Simulation summary

crystal & system & method & remark & result \\
\hline
Ru(0001) (clean surface) & reaction HfCl4 → HfCl3* + Cl* at a full inhibitor layer of methanesulfonic acid (bound by MeSO3H → CH3SO3* + ½ H2; 5.7 per nm²), less one molecule per cell,, A = 1.57 nm² per cell & optB88-vdW//r2SCAN+rVV10 & not checked against measurements; a product has no bond to the surface, and might desorb; includes a rearrangement of the surface; the inhibitors move aside, over an unknown barrier & reaction energy (from the separated reactants to the adsorbed products) -1.37 eV \\
conversion of surface-bound cyclo[CCCHCHCHCH] to cyclo[CCCCHCHCH] by O adatoms, with OH* as co-product, on Mo(321) & - & r2SCAN+rVV10//rev-vdW-DF2 & not checked against measurements & reaction energy (each species adsorbed separately) 0.67 eV \\